DFT results

Q: What does r2SCAN+D4 give for a neutral Zn vacancy (V<sub>Zn</sub>) (site 2 of 2) in GaZn<sub>2</sub>CuSe<sub>4</sub> (space group R3m, no. 160) (supercell size: 32 atoms) (remark: doubtful: the average over energy may be far from the value at the Fermi level itself, and can even change the other way)?
A: The density of electronic states g(E) within roughly 0.4 eV on either side of the Fermi level is 0.146 states/eV per atom.

Task: estimate the N12-SX result for a neutral Os vacancy (V<sub>Os</sub>) in OsHfP (space group P31m, no. 157) (supercell size: 27 atoms).
Answer: density of electronic states g(E) within roughly 0.4 eV on either side of the Fermi level 0.277 states/eV per atom